Computed values

- perovskite SrZrO3 with 1 La_Sr and 1 Na_Sr substitutions in 8 formula units, Pm-symmetry configuration, lowest in energy of those found, stress σ = 0, pseudocubic directions with c ≥ b ≥ a: PBEsol (remark: not checked against measurements; includes local shifts around the defects) mean polar off-centring of zirconium along the a axis 0.000 angstrom, polar displacement parallel to b averaged over zirconium sites 0.012 angstrom, c component of the average Zr polar displacement 0.028 angstrom